formula; symmetry; case; functional; remark; result
filled skutterudite LaOs4As12; -; -; DFT (PBE); -; electronic DOS in a window of about ±0.4 eV centered on the Fermi energy 0.303 states/eV per atom
CaCl2-type GeO2; -; neutral vacant oxygen site (Va_O), (100) biaxial strain ε = -1%, 24-atom cell, Ge-rich limit; DFT-LDA; -; ΔEf 2.22 eV
SrCaPBr; -; film with its surfaces parallel to the (110) planes, ~9 Å thick, indexed on the ordered crystal's axes; HSE06 hybrid DFT; -; VBM depth below vacuum 3.66 eV
beta-Si3N4; -; bismuth incorporated on the silicon sublattice (Bi_Si), sublattice concentration 1/12; DFT (PBE); doubtful; "cell spin magnetic moment 0.499 Bohr magnetons; max. atomic spin moment ms 0.095 Bohr magnetons"
3R-MoSSe; -; two-dimensional (2D) nanosheet, 2 ML; PBE+D3(BJ); -; "average nearest-neighbour interatomic distance 2.446 angstrom; thickness t measured between outermost atomic centres 9.407 angstrom; mean interlayer spacing ⟨d⟩ 6.165 angstrom"
Li2SiGeO5; Cc; -; WC; -; electron band mass 0.57 m0
ordered In0.8Ga0.2Bi; #119; (100)-oriented surface, 9.6-Å-thick slab; PET-OMat-S (machine-learned potential); -; specific surface energy 0.25 J m-2
Ta2NbN3; #38; (010)-oriented surface, 5.9-Å-thick slab; DFT (PBEsol); -; work function 4.30 eV
FeCo6Pt; #123; neutral vacant iron site (Va_Fe), 32-atom simulation cell, with respect to the elemental phases; SevenNet-0 (machine-learned potential); -; ΔEf 1.36 eV
SnSi2; #156; (11-20)-oriented surface, 4.1 Å film with H-terminated surfaces; DFT (PBE); -; surface energy γ relative to the bulk crystal and gas-phase H2 0.156 J m-2
TiO; #189; (10-11)-oriented surface, 7.1-Å-thick slab; r2SCAN meta-GGA; -; electronic DOS in a window of about ±0.2 eV centered on the Fermi energy 0.434 states/eV per atom
Pt2Al3; P-3m1; Ga substituting for Al (11-fold site), under -0.8% of biaxial strain in the (0001) plane, 1 in 27; r2SCAN meta-GGA; -; electronic DOS in a window of about ±0.4 eV centered on the Fermi energy 0.174 states/eV per atom
TiW2; #164; (0001)-oriented surface, 11.0-Å-thick slab; EAM (force field); -; specific surface energy 2.79 J m-2
AgAsO2; C2; (001) surface, 6.3 Å film; DFT (PBEsol); -; specific surface energy 0.32 J m-2
Au; -; film with its surfaces parallel to the (001) planes, ca. 10 Å thick; RPBE; -; work function 4.89 eV
Rb2PtS2; #71; (100)-oriented surface, 5.5-Å-thick slab; DFT (PBE); -; work function 3.27 eV
In5AlN6; #146; neutral vacant indium site (Va_In) (site 1 of 3), 24-atom simulation cell, with respect to the elemental phases; DFT (PBE); doubtful: it includes the strain energy of another functional's geometry; ΔEf 5.67 eV
cubic EuF2; -; (111)-oriented surface, 6.6-Å-thick slab; DFT (PBEsol); -; magnetization M 2.33 μ_B/atom
HfNbC2; Pmmm; Zr substituting for Hf, under +0.8% of biaxial strain in the (100) plane ({110} on the underlying cubic axes), 1 in 8; DFT (PBE); doubtful; energy of substitution 0.21 eV
Ge11Si; #156; -; DFT (PBEsol); -; "elastic stiffness coefficient c33 152.0 GPa; elastic stiffness coefficient c44 44.66 GPa"
Fe2PtNi; #123; -; PET-OMat-S (machine-learned potential); -; "elastic stiffness coefficient c44 117.7 GPa; Poisson's ratio (Voigt–Reuss–Hill average) 0.279"
BaHfZn2; #123; -; rev-vdW-DF2; -; "electronic DOS in a window of about ±0.2 eV centered on the Fermi energy 0.677 states/eV per atom; average vF 3.980 10⁵ m/s"
ordered PbS0.5Se0.5; #166; (11-20)-oriented surface, 4.2-Å-thick slab; DFT (PBEsol); -; specific surface energy 0.26 J m-2
halite (NaCl); -; neutral lithium interstitial defect (Li_i), 32-atom supercell, Na-rich conditions; DFT (PBE); doubtful: it includes the strain energy of another functional's geometry; ΔEf 2.32 eV
ordered Ge0.125Si0.875; #146; bismuth incorporated on the germanium sublattice (Bi_Ge), sublattice concentration 1/4; DFT (PBEsol); -; electronic DOS in a window of about ±0.4 eV centered on the Fermi energy 0.193 states/eV per atom
In2Al2As2PSb; Amm2; -; r2SCAN meta-GGA; -; cell volume per atom 26.4 Å3/atom
BaSr2MgGe2O8; #164; phosphorus incorporated on the oxygen sublattice (P_O) (2-fold site), sublattice concentration 1/16; DFT-LDA; -; "cell spin magnetic moment 1 Bohr magnetons; max. atomic spin moment ms 0.602 Bohr magnetons"
TiSiO4; #13; (001)-oriented surface, 4.5-Å-thick slab; SevenNet-0+D3(BJ) (machine-learned potential); -; specific surface energy 1.39 J m-2
IrInBi; #216; (110)-oriented surface, 4.6-Å-thick slab; DFT (PBEsol); doubtful: it includes the strain energy of another functional's geometry; specific surface energy 0.91 J m-2
ordered Si2.5Ge0.5C2; #8; neutral vacant carbon site (Va_C) (site 1 of 2), 30-atom simulation cell, with respect to the elemental phases; DFT (PBEsol); doubtful: it relaxed to a cell whose proportions differ from the given one's by over 8%; ΔEf 2.06 eV
WMoTe4; -; sheet, under +0.8% of biaxial strain in its plane; HSE06 hybrid DFT; -; VBM depth below vacuum 5.17 eV
Mo; Im-3m; -; WC; -; electronic DOS in a window of about ±0.4 eV centered on the Fermi energy 0.663 states/eV per atom